Computed values

When the gas-phase ion-pair formation e⁻ + MoO2Cl(NEt2) → MoO2(NEt2)⁺ + Cl⁻ + e⁻ is calculated with PBE0-D3(BJ)//ωB97X-D3(BJ) (remark: not checked against measurements), the thermochemical threshold energy at 0 K is 8.62 eV.

We ran B2GP-PLYP-D3(BJ)//ωB97X-D3(BJ) on the gas-phase electron–SiHFClBr collision process yielding the SiFClBr⁺ fragment ion, a neutral H atom and 2 free electrons (remark: not checked against measurements) and found that its thermochemical threshold energy at 0 K is 11.86 eV.

When the gas-phase dipolar dissociation e⁻ + Mo(CO)₄(OH₂) → Mo(CO)₃(OH₂)⁻ + CO⁺ + e⁻ is calculated with ωB97M-V//ωB97X-D3(BJ) (remark: not checked against measurements), the thermochemical threshold energy at 0 K is 14.89 eV.

We ran ωB97M-V//ωB97X-D3(BJ) on the gas-phase ion-pair formation e⁻ + IrCp(OH2) → Ir(OH2)⁺ + Cp⁻ + e⁻ (remark: not checked against measurements; includes a large, rough spin-orbit shift; a ground state's spin is unsure) and found that its thermochemical threshold energy at 0 K is 8.74 eV.

When the gas-phase ion-pair formation e⁻ + TeMe(NCO) → TeMe⁺ + NCO⁻ + e⁻ is calculated with r²SCAN-D4//ωB97X-D3(BJ) (remark: not checked against measurements), the thermochemical threshold energy at 0 K is 7.42 eV.

We ran B2GP-PLYP-D3(BJ)//ωB97X-D3(BJ) on the gas-phase ion-pair formation e⁻ + SnH3Et → SnH3⁻ + C2H5⁺ + e⁻ (remark: not checked against measurements) and found that its thermochemical threshold energy at 0 K is 8.99 eV.

We ran PBE0-D3(BJ)//ωB97X-D3(BJ) on the gas-phase dissociative ionization e⁻ + MnCp2 → MnCp⁺ + Cp + 2 e⁻ (remark: not checked against measurements; a ground state's spin is unsure) and found that its thermochemical threshold energy at 0 K is 9.22 eV.

When the gas-phase dissociative electron attachment e⁻ + WMe6 → WMe5 + CH3⁻ is calculated with ωB97M-V//ωB97X-D3(BJ) (remark: not checked against measurements), the thermochemical threshold energy at 0 K is 1.45 eV.